HfRuN2 in P4/mmm
functional: PET-OMat-S (machine-learned potential)
remark: without LO-TO splitting
highest zone-center phonon frequency: 492 cm⁻¹

Te2MoO9 in P4/mmm, tetragonal
functional: PET-OMat-S (machine-learned potential)
remark: without LO-TO splitting
highest zone-center phonon frequency: 824 cm⁻¹